clean Ru(0001) versus OH/NH-terminated β-Si3N4(0001) (6.0 and 6.0 nm⁻², respectively), initial uptake of (1,3-cyclohexadiene)(p-cymene)ruthenium with no inhibitor, 10 Pa precursor partial pressure; transition-state theory on r2SCAN+rVV10 (no better than guessing on published processes) (remark: this method missed its lab check on sticking probabilities; first steps on ideal surfaces, not a film's selectivity; the limits are for a further step that takes 1 s or no time; the slab has a lower form; this approach missed its lab check on selectivity; uptake on Ru(0001) may be too high; uptake on hydroxylated Si3N4 may be too low); lower bound on log₁₀(r_Ru(0001)/r_Si3N4) for hydroxylated Si3N4 at 150 °C 14.7; lower bound on log₁₀(r_Ru(0001)/r_Si3N4) for hydroxylated Si3N4 at 250 °C 12.9; lower bound on log₁₀(r_Ru(0001)/r_Si3N4) for hydroxylated Si3N4 at 350 °C 11.7; upper end of the estimated range of log10 of the Ru(0001) versus hydroxylated Si3N4 uptake-rate ratio at 150 °C 17.1; upper end of the estimated range of log10 of the Ru(0001) versus hydroxylated Si3N4 uptake-rate ratio at 250 °C 17.7; upper end of the estimated range of log10 of the Ru(0001) versus hydroxylated Si3N4 uptake-rate ratio at 350 °C 18.1